First-principles data

DFT-HSE06 run on cubic scandium oxide, Si incorporated on the Sc sublattice, on the 24d site with 6 O neighbours at a mean 2.12 Å (remark: the host's gap may be too narrow; this method missed its lab check) finished: charge-state transition level (+/-) referenced to the VBM = 5.04 eV, charge-state transition level (+/-) under the CBM = 0.67 eV
a collision-limit estimate on ωB97M-V//PBE0-D3(BJ) run on gas-phase reaction W(iPr)F5 → WF5 + iPr (remark: not checked against measurements) finished: upper bound on log10(k∞/s⁻¹) at 200 °C = 1.5, upper bound on log10(k∞/s⁻¹) at 300 °C = 4.8, upper bound on log10(k∞/s⁻¹) at 400 °C = 7.1
ωB97M-V//r²SCAN+rVV10 run on a-InGaZnO4 with 6.9 OH/nm², reaction O-SiH3* + H2O → O-SiH2(OH)* + H2 (co-reactant's ligand exchange; following O-H* + SiH3(NiPr2) → O-SiH3* + HNiPr2; the grafted Si is bonded to one O of the surface), 1.16 nm² cell (remark: not checked against measurements; one patch of a glass that a learned potential made) finished: precursor-state adsorption energy before reaction (negative = bound) = -1.00 eV, ΔE_rxn from the separated reactants to the separated products = -1.21 eV, E(separated products, best site found) − E(separated reactants) = -1.31 eV, reaction energy from separated reactants to adsorbed products, before desorption = -1.28 eV, desorption energy of the volatile product = 0.07 eV
B2GP-PLYP-D3(BJ)//ωB97X-D3(BJ) run on gas-phase ion-pair formation e⁻ + ZnCl2(thf) → ZnCl2⁻ + THF⁺ + e⁻, thf: tetrahydrofuran (remark: not checked against measurements) finished: 0 K thermochemical threshold energy = 9.08 eV